We ran HISS on orthorhombic BiSc₄Te₃ (Pmm2, No. 25) and found that its calculated band gap is 0.00 eV.

We ran r2SCAN on Sr_Ba (12-fold site) in rhombohedral Ba₄As (R3̄m, No. 166) (1 in 28) and found that its substitution energy is -0.05 eV.

We ran r2SCAN on Mn_Bi (site 1 of 2) in monoclinic barium bismuthate (C2/m, No. 12) (1 in 6) (remark: doubtful: it includes the strain energy of another functional's geometry) and found that its substitution energy is -2.06 eV.

We ran HLE17 on Sr2Pt4Si3 (C2) and found that its density of states within about 0.4 eV of the Fermi level is 0.561 states/eV per atom.

We ran r2SCAN on stillwellite-type strontium borophosphate and found that its calculated widest gap near the Fermi level is 6.276 eV and its calculated gap between filled and empty levels is 6.276 eV.

We ran LDA on tetragonal Tl₂SeBr₆ (I4/m, No. 87) and found that its calculated smallest direct gap is 2.013 eV.

We ran AM05 on the (100) facet of tetragonal ScGeTe (P4/nmm, No. 129) (5.7 Å film) and found that its work function is 4.04 eV.

When Hg_Al in tetragonal AlCd₂AgS₄ (I4̄2m, No. 121) (1 in 4) is calculated with PBEsol (remark: doubtful), the net spin moment of the cell is 0.401 μB and the largest spin moment on one atom is 0.051 μB.

We ran PET-OMat-S (machine-learned potential) on trigonal Ga₂In₂PSb₃ (P3m1, No. 156) and found that its volume is 30.7 Å³/atom.

When Zr_Ta in orthorhombic MoTa₂Ti (Immm, No. 71) (1 in 18) is calculated with PBEsol, the density of states within about 0.4 eV of the Fermi level is 1.171 states/eV per atom.

We ran HSE06 on Cd_Si in eulytine (bismuth orthosilicate) (1 in 6) (remark: doubtful: it includes the strain energy of another functional's geometry) and found that its substitution energy is 10.64 eV.

We ran PBEsol on the (001) facet of tetragonal La₃Mg₄ (I4/mmm, No. 139) (16.5 Å film) and found that its density of states within about 0.2 eV of the Fermi level is 1.323 states/eV per atom.

We ran PET-OMat-S (machine-learned potential) on Ag_Cu (site 1 of 2) in tetragonal Cu₃Rh (I4/mmm, No. 139) (1 in 24) and found that its substitution energy is 0.49 eV.

When the (100) facet of orthorhombic NiNbAs (Pnma, No. 62) (12.5 Å film) is calculated with PBEsol, the density of states within about 0.2 eV of the Fermi level is 0.687 states/eV per atom.

When cubic ordered Mo₀.₂₅W₀.₇₅ (Fm3̄m, No. 225) is calculated with PBEsol, the transverse speed of sound in a polycrystal is 2.942 km/s and the elastic Debye temperature is 391.2 K.

We ran LDA on rhombohedral ordered InSe₀.₇₅S₀.₂₅ (R3m, No. 160) and found that its calculated widest gap near the Fermi level is 0.278 eV and its calculated gap between filled and empty levels is 0.278 eV.